First-principles data

compound	symmetry	functional	formation energy [eV per atom]
cubic Co21Sn2B6	Fm-3m, cubic	PBEsol	-0.22
orthorhombic ZnV3O7	Pnma, orthorhombic	r2SCAN+U	-2.29